DFT results

At the r²SCAN level, O3TaZn [P-1] shows an effective mass of the hole polaron of 2.5 mₑ.
At the r2SCAN+rVV10 and r2SCAN level, Ba2S2Se2Si [P21/m] shows an effective mass of the hole polaron of 3.7 mₑ.
According to r2SCAN+rVV10 and r2SCAN, CdMgTe2 [Pm] has an effective mass of the hole polaron of 0.64 mₑ.
According to r²SCAN, ErLiS2 [R-3m] has an effective mass of the hole polaron of 2.2 mₑ.
At the r²SCAN level, Ba2Li3N4Ta [C2/c] shows an effective mass of the hole polaron of 7.9 mₑ.